Calculated properties

Task: estimate the r2SCAN+rVV10 result for the reaction Si3H8(g) → Si2H5* + SiH3* (dissociative adsorption; the two halves go to facing atoms of two dimer rows) at whichever two nearby dimer atoms give the lowest path (bare Si and bare Si) on 2×1 reconstruction of the clean Si(001) surface (2.36 nm² slab cell) (remark: a state with two lone dangling bonds may have a lower, spin-polarized form).
Answer: d_Si–Si in the final state (FS), shorter of two bonds formed 2.35 Å and length of the longer of the two new Si–Si bonds in the product 2.35 Å